NbSn₂ in Fddd, No. 70, (010) face, film 9.9 angstroms in thickness; GGA-PBE; density of states within about 0.2 eV of the Fermi energy 0.685 states/eV per atom
FeCo₄ in I4/mmm, No. 139; revPBE; density of states within about 0.2 eV of the Fermi energy 0.892 states/eV per atom; DOS spin polarization near EF -63.20 %; highest spin magnetic moment among all atomic sites 2.562 μB
Nb2CN in P3m1, (11-20) surface, 6.5 Å film; PW91; density of states within about 0.2 eV of the Fermi energy 0.535 states/eV per atom
WP (tungsten monophosphide) in I4₁md, No. 109, (110) face, film 3.4 angstroms in thickness; GGA-PBE; density of states within about 0.2 eV of the Fermi energy 1.047 states/eV per atom
Ti₃Co₂NiSi₃ in Amm2, No. 38, (110) face, film 6.9 angstroms in thickness; GGA-PBE; density of states within about 0.2 eV of the Fermi energy 0.844 states/eV per atom
Cu2TlS2 in I4/mmm; r²SCAN; density of states within about 0.2 eV of the Fermi energy 0.526 states/eV per atom
TiNbGe₄ in F222, No. 22, (110) face, film 6.6 angstroms in thickness; GGA-PBEsol; density of states within about 0.2 eV of the Fermi energy 0.530 states/eV per atom
SnCuO2 in P4mm; LDA (remark: doubtful); density of states within about 0.2 eV of the Fermi energy 0.410 states/eV per atom
CaBi₂, (001) slab, t ≈ 9 Å, outermost Ca atoms replaced with Ba; r²SCAN (remark: doubtful); density of states within about 0.2 eV of the Fermi energy 0.388 states/eV per atom
Pt₂GeSi in Pmma, No. 51, (100) face, film 7.3 angstroms in thickness; GGA-PBEsol; density of states within about 0.2 eV of the Fermi energy 0.269 states/eV per atom
rocksalt titanium(III) nitride in Fm-3m, No. 225, (110) face, film 6.0 angstroms in thickness; GGA-PBEsol; density of states within about 0.2 eV of the Fermi energy 0.488 states/eV per atom
hcp palladium in P6₃/mmc, No. 194; r²SCAN; density of states within about 0.2 eV of the Fermi energy 2.202 states/eV per atom